GaIn2H9 [P-3m1] / PET-MAD-S 1.6 (machine-learned potential) / formation energy 0.29 eV per atom